BaY2PdO5 [P4/mbm, tetragonal], holes by HSE06 with spin–orbit coupling → Seebeck coefficient at 600 K and a carrier concentration of 1e+18 cm⁻³ 812 uV/K, Seebeck coefficient at 600 K and a carrier concentration of 1e+19 cm⁻³ 614 uV/K, Seebeck coefficient at 600 K and a carrier concentration of 1e+20 cm⁻³ 417 uV/K, Seebeck coefficient at 600 K and a carrier concentration of 1e+21 cm⁻³ 227 uV/K
ZrCuSiP [P4/nmm, tetragonal] by HSE06 with spin–orbit coupling → σ_aa/τ at zero doping and T = 300 K 310 ×10¹⁸ per Ω m s, σ_aa/τ at zero doping and T = 600 K 300 ×10¹⁸ per Ω m s, σ_aa/τ at zero doping and T = 900 K 300 ×10¹⁸ per Ω m s, intrinsic electrical conductivity in the c direction divided by the relaxation time at 300 K 97 ×10¹⁸ per Ω m s, intrinsic electrical conductivity in the c direction divided by the relaxation time at 600 K 97 ×10¹⁸ per Ω m s, intrinsic electrical conductivity in the c direction divided by the relaxation time at 900 K 99 ×10¹⁸ per Ω m s
Li2PtF6 [P42/mnm] by r2SCAN meta-GGA → highest polar LO phonon frequency 641 cm-1
InSe [Pmmn, orthorhombic] by r2SCAN+rVV10 → vibrational contribution to the free energy at 50 K 19 meV atom⁻¹, vibrational contribution to the free energy at 100 K 11 meV atom⁻¹, vibrational contribution to the free energy at 200 K -18 meV atom⁻¹, vibrational contribution to the free energy at 298 K -60 meV atom⁻¹, vibrational contribution to the free energy at 600 K -231 meV atom⁻¹, vibrational contribution to the free energy at 1000 K -518 meV atom⁻¹
chalcopyrite BeSiN2 by r2SCAN meta-GGA → electron Fröhlich coupling constant 0.705, polaron binding energy E_pol (electron) 91 meV, m*_pol (electron) 0.41 m₀, hole Fröhlich parameter α_h 1.62, hole-polaron binding energy E_b 211 meV, polaron-renormalised hole mass 1.9 m₀
marcasite-type RuAs2 [Pnnm] by r2SCAN with spin–orbit coupling (remark: The undoped crystal's own electrons and holes change the coefficient by 10 μV/K or more up to 10¹⁸ per cm³ at 600 K and up to 10²⁰ at 900 K, and the second set's often at heavier doping and lower temperature too. Those values hang on the gap, and on giving electrons and holes the same relaxation time. r2SCAN usually makes a gap too narrow. HSE06 gives these bands a gap of 0.97 eV) → number density of carriers of each sign without doping at 300 K 5.1e+14 per cm³, number density of carriers of each sign without doping at 600 K 6e+17 per cm³, number density of carriers of each sign without doping at 900 K 9.2e+18 per cm³
RaZnAsF [P4/nmm] by r2SCAN meta-GGA → first moment of the normalized radium partial phonon density of states 75 cm-1, first moment of the normalized zinc partial phonon density of states 121 cm-1, first moment of the normalized arsenic partial phonon density of states 139 cm-1, first moment of the normalized fluorine partial phonon density of states 220 cm-1
Ba5Si2N6 [P2_12_12_1, orthorhombic] by HSE06 hybrid DFT → clamped-ion dielectric permittivity ε(∞) 5.45, index of refraction 2.34, linear birefringence 0.100, sub-gap reflectivity R 0.160, electronic polarizability 35.0 Å³ per formula unit